Simulation summary

When (0001)-oriented GaN with NH$_2$ (θ = 0.75) and NH$_3$ (θ = 0.25) preadsorbed on separate top Ga atoms, plus HF adsorbed at an areal density of 3.8 × 10¹⁴ cm⁻² (1.05 nm² cell) is calculated with r²SCAN+rVV10 (remark: from a provisional projection; the polar slab has an unscreened field), the average Ga-N back-bond ICOHP before surface modification (bonds that stay intact, surface Ga that receives 1 added F) is -5.63 eV and the mean ICOHP of remaining gallium–nitrogen back bonds after the modification at surface Ga attached to 1 added F is -5.89 eV.

We ran r²SCAN+rVV10 on TiN(100) + 16.8 S/nm² (adsorbed on the bare surface) (0.71 nm² cell) (remark: a rebuilt layer, which a real surface needn't reach; from a provisional projection; the slab may be too thin) and found that its ICOHP before modification, averaged over the intact back bonds between N and lifted surface Ti bound to 3 added S is -3.39 eV and its mean ICOHP of unbroken Ti–N backbonds after surface modification (lifted surface Ti bound to 3 added S) is -4.06 eV.

We ran r²SCAN+rVV10 on originally bare VN(100) in which 6.0 N per nm² were replaced by 3 Cl apiece (0.67 nm² cell) (remark: a rebuilt layer, which a real surface needn't reach; from a provisional projection; its electronic state is in doubt) and found that its average V-N back-bond ICOHP before surface modification (bonds that stay intact, surface V that receives 1 added Cl) is -3.16 eV and its mean ICOHP of remaining vanadium–nitrogen back bonds after the modification at surface V attached to 1 added Cl is -3.20 eV.

When (0001)-oriented AlN with NH$_2$ (θ = 0.75) and NH$_3$ (θ = 0.25) preadsorbed on separate top Al atoms, plus HCl adsorbed at an areal density of 8.0 × 10¹⁴ cm⁻² (1.00 nm² cell) is calculated with r²SCAN+rVV10 (remark: from a provisional projection; the polar slab has an unscreened field), the average Al-N back-bond ICOHP before surface modification (bonds that stay intact, surface Al that receives 1 added Cl) is -5.56 eV and the mean ICOHP of remaining aluminum–nitrogen back bonds after the modification at surface Al attached to 1 added Cl is -5.63 eV.